First-principles data

Crystal & Case & Theory & Remark & Initial-state contribution to the In 1s binding energy shift from the average over In atoms in the defect-free film [eV] & ΔEB(In 1s, initial state) with respect to the same site in the defect-free cell [eV] \\
\hline
amorphous In-Ga mixed oxide with a molar In-to-Ga ratio of 3:1 & In atom (bonded to 6 O; 3.63 Å from the defect) at an O vacancy (charge +2; the missing O was bonded to 2 In and 1 Ga; nearest metals In at 2.5 Å, In at 2.6 Å, Ga at 2.9 Å, Ga at 3.1 Å and In at 3.5 Å) & r²SCAN & not checked against measurements; a learned potential made the glass; without the cell's charged background, about 0.2 eV higher per unit of positive charge; with the core hole its sign may differ & -0.35 & -0.08 \\
amorphous In-Ga-Zn oxide (In:Ga:Zn = 2:2:1) & In atom (bonded to 5 O; 2.78 Å from the defect) at interstitial H (charge -1; as a hydroxyl; nearest metals In at 2.6 Å, Ga at 2.7 Å, In at 2.8 Å, In at 2.9 Å and In at 2.9 Å) & r²SCAN & not checked against measurements; a learned potential made the glass; the structure isn't a minimum in HSE06; metals trap two of the electrons, and in HSE06 such forms are almost never as stable as charge +1; includes a lasting rearrangement of the glass; without the cell's charged background, about 0.2 eV higher per unit of positive charge; with the core hole its sign may differ & 0.53 & 0.05 \\
amorphous In-Ga-Zn-O (In:Ga:Zn = 3:1:1) & In atom (neighbours O at 2.06, 2.10, 2.13 and 2.17 Å; H at 1.85 Å; nearest metal Ga at 3.10 Å; 1.85 Å from the defect) at an O vacancy holding one H (charge +1; as H on metal; the missing O was bonded to 2 In and 1 Zn; nearest metals In at 1.9 Å, In at 2.2 Å, Zn at 3.0 Å, Ga at 3.2 Å and In at 3.7 Å) & r²SCAN & not checked against measurements; a learned potential made the glass; includes a lasting rearrangement of the glass; without the cell's charged background, about 0.2 eV higher per unit of positive charge; with the core hole its sign may differ & 0.01 & 0.39 \\
amorphous In-Zn mixed oxide with a molar In-to-Zn ratio of 1:3 & In atom (bonded to 6 O; 3.32 Å from the defect) at an O vacancy (charge 0; the missing O was bonded to 1 In and 3 Zn; nearest metals Zn at 1.7 Å, Zn at 1.8 Å, In at 2.0 Å, Zn at 2.4 Å and In at 3.3 Å) & r²SCAN & not checked against measurements; a learned potential made the glass; with the core hole its sign may differ & -0.03 & 0.01 \\
low-density amorphous InGaZnO4 (4.75 g/cm³) & In atom (bonded to 5 O; 3.38 Å from the defect) at an O vacancy (charge 0; the missing O was bonded to 2 In and 1 Ga; nearest metals In at 1.5 Å, Ga at 1.9 Å, Zn at 3.0 Å, In at 3.1 Å and Ga at 3.4 Å) & r²SCAN & not checked against measurements; a learned potential made the glass; includes a lasting rearrangement of the glass; with the core hole its sign may differ & -0.19 & -0.23 \\
amorphous In-Zn mixed oxide with a molar In-to-Zn ratio of 5:1 & In atom (neighbours O at 2.09, 2.13, 2.18, 2.25 and 2.32 Å; nearest metal Zn at 3.34 Å; 2.73 Å from the defect) at an O vacancy (charge +2; the missing O was bonded to 4 In and 1 Zn; nearest metals Zn at 2.2 Å, In at 2.5 Å, In at 2.6 Å, In at 2.7 Å and In at 2.8 Å) & r²SCAN & not checked against measurements; a learned potential made the glass; without the cell's charged background, about 0.2 eV higher per unit of positive charge; with the core hole its sign may differ & 0.55 & 0.45 \\
amorphous In-Ga-Zn-O (In:Ga:Zn = 3:1:2) & In atom (bonded to 4 O; to 5 O without the defect; 3.61 Å from the defect) at interstitial H (charge -1; as a hydroxyl; nearest metals Zn at 2.5 Å, Ga at 2.9 Å, In at 2.9 Å, Ga at 2.9 Å and In at 3.0 Å) & r²SCAN & not checked against measurements; a learned potential made the glass; it may ionize in a larger cell; metals trap two of the electrons, and in HSE06 such forms are almost never as stable as charge +1; without the cell's charged background, about 0.2 eV higher per unit of positive charge; with the core hole its sign may differ & 0.01 & 0.08 \\
amorphous In-Ga-Zn-O (In:Ga:Zn = 10:1:1) & In atom (bonded to 5 O; 2.60 Å from the defect) at interstitial H (charge -1; as a hydroxyl; nearest metals Zn at 2.3 Å, Ga at 2.4 Å, In at 2.6 Å, In at 2.6 Å and In at 2.9 Å) & r²SCAN & not checked against measurements; a learned potential made the glass; it may ionize in a larger cell; metals trap two of the electrons, and in HSE06 such forms are almost never as stable as charge +1; includes a lasting rearrangement of the glass; without the cell's charged background, about 0.2 eV higher per unit of positive charge; with the core hole its sign may differ & 0.01 & 0.04 \\
amorphous In-Ga mixed oxide with a molar In-to-Ga ratio of 2:1 & In atom (bonded to 6 O; 3.77 Å from the defect) at an O vacancy (charge +2; the missing O was bonded to 2 In and 1 Ga; nearest metals Ga at 1.8 Å, In at 2.5 Å, In at 2.6 Å, In at 2.9 Å and In at 3.4 Å) & r²SCAN & not checked against measurements; a learned potential made the glass; includes a lasting rearrangement of the glass; without the cell's charged background, about 0.2 eV higher per unit of positive charge; with the core hole its sign may differ & 0.09 & -0.06 \\
amorphous In-Zn oxide (In:Zn = 2:1) & In atom (with a share of the trapped electrons; neighbours O at 2.14, 2.23, 2.23, 2.26 and 2.48 Å; nearest metal Zn at 3.07 Å; 3.73 Å from the defect) at interstitial H (charge -1; as a hydroxyl; nearest metals Zn at 2.6 Å, In at 2.7 Å, In at 2.8 Å, Zn at 2.9 Å and In at 3.1 Å) & r²SCAN & not checked against measurements; a learned potential made the glass; it may ionize in a larger cell; metals trap two of the electrons, and in HSE06 such forms are almost never as stable as charge +1; without the cell's charged background, about 0.2 eV higher per unit of positive charge; with the core hole its sign may differ & 0.31 & 0.15 \\
amorphous In-Zn mixed oxide with a molar In-to-Zn ratio of 1:5 & In atom (bonded to 7 O; to 6 O without the defect; 2.63 Å from the defect) at interstitial H (charge -1; as a hydroxyl; nearest metals Zn at 2.4 Å, Zn at 2.5 Å, Zn at 2.5 Å, Zn at 2.5 Å and Zn at 2.6 Å) & r²SCAN & not checked against measurements; a learned potential made the glass; it may ionize in a larger cell; metals trap two of the electrons, and in HSE06 such forms are almost never as stable as charge +1; without the cell's charged background, about 0.2 eV higher per unit of positive charge; with the core hole its sign may differ & -0.16 & 0.25 \\
amorphous In-Ga-Zn-O (In:Ga:Zn = 2:1:1) & In atom (bonded to 4 O; to 5 O without the defect; 2.65 Å from the defect) at an O vacancy holding two H (charge 0; as two H on metals; the missing O was bonded to 4 In; nearest metals In at 1.9 Å, In at 2.4 Å, In at 2.6 Å, In at 3.5 Å and In at 3.6 Å) & r²SCAN & not checked against measurements; a learned potential made the glass; includes a lasting rearrangement of the glass; with the core hole its sign may differ & 0.56 & 0.34 \\
amorphous In-Ga-Zn-O (In:Ga:Zn = 3:2:1) & In atom (bonded to 4 O; to 5 O without the defect; 2.58 Å from the defect) at an O vacancy holding one H (charge +1; as H on metal; the missing O was bonded to 3 In and 1 Ga; nearest metals In at 1.9 Å, In at 2.2 Å, In at 2.6 Å, Ga at 2.7 Å and In at 3.8 Å) & r²SCAN & not checked against measurements; a learned potential made the glass; without the cell's charged background, about 0.2 eV higher per unit of positive charge; with the core hole its sign may differ & 0.56 & 0.23 \\
amorphous In-Ga-Zn-O (In:Ga:Zn = 5:1:6) & In atom (bonded to 4 O; 3.70 Å from the defect) at an O vacancy holding one H (charge +1; as H on metal; the missing O was bonded to 1 In, 1 Ga and 1 Zn; nearest metals Ga at 1.8 Å, In at 2.0 Å, Zn at 2.8 Å, In at 3.4 Å and Zn at 3.7 Å) & r²SCAN & not checked against measurements; a learned potential made the glass; without the cell's charged background, about 0.2 eV higher per unit of positive charge; with the core hole its sign may differ & 0.49 & 0.04 \\
glassy In2O3 & In atom (bonded to 5 O; 2.59 Å from the defect) at interstitial H (charge +1; as a hydroxyl; nearest metals In at 2.6 Å, In at 2.6 Å, In at 2.6 Å, In at 3.1 Å and In at 3.5 Å) & r²SCAN & not checked against measurements; a learned potential made the glass; without the cell's charged background, about 0.2 eV higher per unit of positive charge; with the core hole its sign may differ & 0.12 & 0.36 \\
amorphous In-Ga-Zn oxide (In:Ga:Zn = 2:1:3) & In atom (bonded to 5 O; to 6 O without the defect; 3.67 Å from the defect) at an O vacancy (charge +2; the missing O was bonded to 1 In and 2 Zn; nearest metals Zn at 2.2 Å, Zn at 2.3 Å, In at 2.4 Å, Zn at 3.1 Å and In at 3.1 Å) & r²SCAN & not checked against measurements; a learned potential made the glass; without the cell's charged background, about 0.2 eV higher per unit of positive charge; with the core hole its sign may differ & 0.33 & 0.51 \\
amorphous In-Ga-Zn-O (In:Ga:Zn = 1:3:6) & In atom (bonded to 5 O; 3.84 Å from the defect) at an O vacancy holding one H (charge +1; as H on metal; the missing O was bonded to 1 Ga and 3 Zn; nearest metals Ga at 1.7 Å, Zn at 2.1 Å, Zn at 2.4 Å, Zn at 2.8 Å and Zn at 3.3 Å) & r²SCAN & not checked against measurements; a learned potential made the glass; without the cell's charged background, about 0.2 eV higher per unit of positive charge; with the core hole its sign may differ & 0.22 & 0.02 \\
amorphous In-Ga-Zn-O (In:Ga:Zn = 2:1:2) & In atom (bonded to 6 O; 3.44 Å from the defect) at an O vacancy (charge 0; the missing O was bonded to 1 In and 2 Ga; nearest metals Ga at 1.6 Å, Ga at 1.6 Å, In at 2.7 Å, Ga at 3.2 Å and Zn at 3.3 Å) & r²SCAN & not checked against measurements; a learned potential made the glass; with the core hole its sign may differ & -0.08 & -0.10 \\
amorphous In-Ga-Zn oxide (In:Ga:Zn = 1:1:2) & In atom (with a share of the trapped electrons; neighbours O at 2.11, 2.15, 2.42 and 2.63 Å; nearest metal Zn at 2.56 Å; 1.63 Å from the defect) at an O vacancy (charge 0; the missing O was bonded to 1 In and 3 Zn; nearest metals In at 1.6 Å, Zn at 1.8 Å, Zn at 2.3 Å, Zn at 2.4 Å and Ga at 3.6 Å) & r²SCAN & not checked against measurements; a learned potential made the glass; with the core hole its sign may differ & 0.42 & 0.42 \\
amorphous In-Ga-Zn-O (In:Ga:Zn = 5:1:3) & In atom (bonded to 6 O; 3.72 Å from the defect) at an O vacancy holding two H (charge +2; as one H on metal and a hydroxyl; the missing O was bonded to 3 In and 1 Ga; nearest metals Ga at 1.8 Å, In at 2.3 Å, In at 2.3 Å, In at 2.3 Å and In at 3.5 Å) & r²SCAN & not checked against measurements; a learned potential made the glass; without the cell's charged background, about 0.2 eV higher per unit of positive charge; with the core hole its sign may differ & -0.10 & -0.07 \\
amorphous In-Ga-Zn-O (In:Ga:Zn = 1:1:4) & In atom (bonded to 6 O; 3.47 Å from the defect) at an O vacancy (charge 0; the missing O was bonded to 1 In, 1 Ga and 1 Zn; nearest metals Ga at 1.4 Å, In at 1.8 Å, Zn at 2.5 Å, In at 3.5 Å and In at 3.5 Å) & r²SCAN & not checked against measurements; a learned potential made the glass; with the core hole its sign may differ & -0.20 & -0.10 \\
amorphous In-Zn mixed oxide with a molar In-to-Zn ratio of 1:1 & In atom (bonded to 6 O; 3.47 Å from the defect) at an O vacancy holding one H (charge +1; as H on metal; the missing O was bonded to 1 In and 3 Zn; nearest metals Zn at 1.9 Å, Zn at 2.0 Å, Zn at 2.2 Å, In at 2.4 Å and Zn at 3.0 Å) & r²SCAN & not checked against measurements; a learned potential made the glass; without the cell's charged background, about 0.2 eV higher per unit of positive charge; with the core hole its sign may differ & -0.07 & 0.13 \\
amorphous In-Ga-Zn-O (In:Ga:Zn = 4:1:1) & In atom (bonded to 5 O and 1 H; to 6 O without the defect; 2.30 Å from the defect) at an O vacancy holding one H (charge +1; as H on metal; the missing O was bonded to 4 In; nearest metals In at 2.0 Å, In at 2.3 Å, In at 2.6 Å, In at 2.6 Å and In at 3.5 Å) & r²SCAN & not checked against measurements; a learned potential made the glass; without the cell's charged background, about 0.2 eV higher per unit of positive charge; with the core hole its sign may differ & 0.09 & 0.51 \\
amorphous In-Ga mixed oxide with a molar In-to-Ga ratio of 1:2 & In atom (bonded to 6 O; 2.50 Å from the defect) at interstitial H (charge +1; as a hydroxyl; nearest metals Ga at 2.4 Å, In at 2.5 Å, Ga at 2.6 Å, In at 2.7 Å and Ga at 2.8 Å) & r²SCAN & not checked against measurements; a learned potential made the glass; without the cell's charged background, about 0.2 eV higher per unit of positive charge; with the core hole its sign may differ & 0.44 & -0.07 \\
amorphous In-Zn mixed oxide with a molar In-to-Zn ratio of 1:2 & In atom (bonded to 6 O; 3.99 Å from the defect) at an O vacancy holding two H (charge +2; as one H on metal and a hydroxyl; the missing O was bonded to 2 In and 2 Zn; nearest metals Zn at 2.0 Å, In at 2.1 Å, In at 2.6 Å, Zn at 3.0 Å and Zn at 3.0 Å) & r²SCAN & not checked against measurements; a learned potential made the glass; without the cell's charged background, about 0.2 eV higher per unit of positive charge; with the core hole its sign may differ & -0.07 & 0.05 \\
amorphous In-Ga-Zn oxide (In:Ga:Zn = 4:2:3) & In atom (bonded to 6 O; 3.75 Å from the defect) at an O vacancy (charge +2; the missing O was bonded to 1 In, 2 Ga and 1 Zn; nearest metals In at 2.2 Å, Ga at 2.2 Å, Ga at 2.4 Å, Zn at 3.1 Å and Ga at 3.2 Å) & r²SCAN & not checked against measurements; a learned potential made the glass; the structure isn't a minimum in HSE06; without the cell's charged background, about 0.2 eV higher per unit of positive charge; with the core hole its sign may differ & 0.05 & 0.24 \\
amorphous In-Ga-Zn oxide (In:Ga:Zn = 2:3:1) & In atom (bonded to 6 O; 2.69 Å from the defect) at interstitial H (charge +1; as a hydroxyl; nearest metals In at 2.7 Å, In at 2.8 Å, In at 2.9 Å, In at 2.9 Å and In at 3.0 Å) & r²SCAN & not checked against measurements; a learned potential made the glass; without the cell's charged background, about 0.2 eV higher per unit of positive charge; with the core hole its sign may differ & 0.22 & 0.33 \\